{"compound": "aqueous conversion of [Co(H2O)6]²⁺ (octahedral, quartet) to [Co(H2O)5]²⁺ (trigonal bipyramidal, quartet)", "system": "reaction balanced with liquid water", "method": "PBE0-D3(BJ)/SMD//B3LYP-D4 with no outer waters", "remark": "not checked against measurements", "standard Gibbs energy change at 25 °C [kJ/mol]": 23.6}
{"compound": "aqueous conversion of [Zn(C6H5O2)(H2O)4]⁺ (octahedral, singlet, ligand bound by 1 phenolic O and 1 phenolic OH, protonated at coordinated phenolic O) to [Zn(C6H5O2)(H2O)5]⁺ (octahedral, singlet, ligand bound by 1 phenolic O, protonated at phenolic O)", "system": "balanced by liquid water; ligand, in any protonation state: catecholate", "method": "r²SCAN-D4/SMD//B3LYP-D4 with no outer waters", "remark": "not checked against measurements", "standard Gibbs energy change at 25 °C [kJ/mol]": 11.0}
{"compound": "aqueous conversion of [TeO2(OH)2]²⁻ (seesaw, singlet) to [TeO3]²⁻ (trigonal pyramidal, singlet)", "system": "reaction balanced with liquid water", "method": "PBE0-D3(BJ)/SMD//B3LYP-D4 with no outer waters", "remark": "not checked against measurements", "standard Gibbs energy change at 25 °C [kJ/mol]": -12.3}
{"compound": "aqueous conversion of [La(OH)4(H2O)]⁻ (distorted trigonal bipyramidal, singlet) to [La(OH)4]⁻ (tetrahedral, singlet)", "system": "reaction balanced with liquid water", "method": "LC-ωPBE-D3(BJ)/SMD//B3LYP-D4 with no outer waters", "remark": "not checked against measurements", "standard Gibbs energy change at 25 °C [kJ/mol]": -2.7}
{"compound": "aqueous conversion of [TiO(H2PO4)2(H2O)3] (distorted octahedral, singlet, ligand bound by 2 phosphoryl O, protonated at phosphoryl O ×4) to [Ti(HPO4)(H2PO4)(OH)(H2O)2] (octahedral, singlet, ligand bound by 3 phosphoryl O, protonated at phosphoryl O ×3)", "system": "balanced by liquid water; ligand, in any protonation state: phosphate", "method": "r²SCAN-D4/SMD//B3LYP-D4 with no outer waters", "remark": "not checked against measurements", "standard Gibbs energy change at 25 °C [kJ/mol]": 9.3}
{"compound": "aqueous conversion of [Ag(C3H2O4)(H2O)2]⁻ (roughly seesaw, singlet, ligand bound by 2 carboxyl O) to [Ag(C3H2O4)(H2O)]⁻ (trigonal planar, singlet, ligand bound by 2 carboxyl O)", "system": "balanced by liquid water; ligand, in any protonation state: malonate", "method": "ωB97M-V/SMD//B3LYP-D4 with no outer waters", "remark": "not checked against measurements", "standard Gibbs energy change at 25 °C [kJ/mol]": -4.0}
{"compound": "aqueous conversion of [Sc(HO2)3(H2O)3] (distorted dodecahedral, singlet, ligand bound by 3 O and 2 OH, protonated at O and coordinated O ×2) to [Sc(HO2)3(H2O)] (pentagonal bipyramidal, singlet, ligand bound by 3 O and 3 OH, protonated at coordinated O ×3)", "system": "balanced by liquid water; ligand, in any protonation state: peroxide", "method": "ωB97M-V/SMD//B3LYP-D4 with no outer waters", "remark": "not checked against measurements", "standard Gibbs energy change at 25 °C [kJ/mol]": -4.0}
{"compound": "aqueous conversion of [Hg(NO3)(H2O)5]⁺ (octahedral, singlet, ligand bound by 1 O) to [Hg(NO3)(H2O)4]⁺ (octahedral, singlet, ligand bound by 2 O)", "system": "balanced by liquid water; ligand, in any protonation state: nitrate", "method": "ωB97M-V/SMD//B3LYP-D4 with no outer waters", "remark": "not checked against measurements", "standard Gibbs energy change at 25 °C [kJ/mol]": -8.9}
{"compound": "aqueous conversion of [Cu(SO4)2(H2O)4]²⁻ (octahedral, doublet, ligand bound by 2 sulfuryl O) to [Cu(SO4)2(H2O)2]²⁻ (square pyramidal, doublet, ligand bound by 3 sulfuryl O)", "system": "balanced by liquid water; ligand, in any protonation state: sulfate", "method": "r²SCAN-D4/SMD//B3LYP-D4 with no outer waters", "remark": "not checked against measurements", "standard Gibbs energy change at 25 °C [kJ/mol]": -8.1}
{"compound": "aqueous conversion of [Sc(HO2)(H2O)5]²⁺ (distorted pentagonal bipyramidal, singlet, ligand bound by 1 O and 1 OH, protonated at coordinated O) to [Sc(HO2)(H2O)6]²⁺ (dodecahedral, singlet, ligand bound by 1 O and 1 OH, protonated at coordinated O)", "system": "balanced by liquid water; ligand, in any protonation state: peroxide", "method": "ωB97M-V/SMD//B3LYP-D4 with no outer waters", "remark": "not checked against measurements", "standard Gibbs energy change at 25 °C [kJ/mol]": 13.5}
{"compound": "aqueous conversion of [In(C2H4NO2)(H2O)4]²⁺ (octahedral, singlet, ligand bound by 1 amine N and 1 carboxyl O) to [In(C2H4NO2)(H2O)5]²⁺ (capped trigonal prismatic, singlet, ligand bound by 1 amine N and 1 carboxyl O)", "system": "balanced by liquid water; ligand, in any protonation state: glycinate", "method": "r²SCAN-D4/SMD//B3LYP-D4 with no outer waters", "remark": "not checked against measurements", "standard Gibbs energy change at 25 °C [kJ/mol]": 12.7}
{"compound": "aqueous conversion of [Cu(SO4)(OH)(H2O)3]⁻ (square pyramidal, doublet, ligand bound by 1 sulfuryl O) to [Cu(SO4)(OH)(H2O)2]⁻ (square pyramidal, doublet, ligand bound by 2 sulfuryl O)", "system": "balanced by liquid water; ligand, in any protonation state: sulfate", "method": "ωB97M-V/SMD//B3LYP-D4 with no outer waters", "remark": "not checked against measurements", "standard Gibbs energy change at 25 °C [kJ/mol]": -2.6}
{"compound": "the aqueous conversion of [Zn(C3H2O4)(OH)(H2O)4]⁻ (octahedral, singlet, ligand bound by 1 carboxyl O) to [Zn(C3H2O4)(OH)(H2O)3]⁻ (square pyramidal, singlet, ligand bound by 1 carboxyl O)", "system": "balanced by liquid water; ligand, in any protonation state: malonate", "method": "ωB97M-V/SMD//B3LYP-D4 with 12 explicit outer waters and a learned potential's vibrations", "remark": "not checked against measurements; unsure by about 10 kJ/mol", "standard Gibbs energy change at 25 °C [kJ/mol]": 22.0}
{"compound": "aqueous conversion of [MoOCl2(H2O)3] (octahedral, singlet) to [MoCl2(OH)2(H2O)2] (octahedral, triplet)", "system": "reaction balanced with liquid water", "method": "ωB97M-V/SMD//B3LYP-D4 with 12 explicit outer waters and a learned potential's vibrations", "remark": "not checked against measurements; unsure by about 10 kJ/mol", "standard Gibbs energy change at 25 °C [kJ/mol]": 14.0}
{"compound": "aqueous conversion of [MoO3(C2H3O2)(OH)]²⁻ (distorted trigonal bipyramidal, singlet, ligand bound by 1 carboxyl O) to [MoO3(C2H3O2)(OH)(H2O)]²⁻ (octahedral, singlet, ligand bound by 1 carboxyl O)", "system": "balanced by liquid water; ligand, in any protonation state: acetate", "method": "ωB97M-V/SMD//B3LYP-D4 with no outer waters", "remark": "not checked against measurements", "standard Gibbs energy change at 25 °C [kJ/mol]": 19.4}
{"compound": "aqueous conversion of [MnF4(H2O)2]⁻ (octahedral, quintet) to [MnF4(H2O)]⁻ (square pyramidal, quintet)", "system": "reaction balanced with liquid water", "method": "ωB97M-V/SMD//B3LYP-D4 with no outer waters", "remark": "not checked against measurements", "standard Gibbs energy change at 25 °C [kJ/mol]": 5.7}